SevenNet-l3i5 (machine-learned potential) run on HfZrN [Cmmm], 1 + 1 superlattice finished: Debye temperature from elastic constants = 316.7 K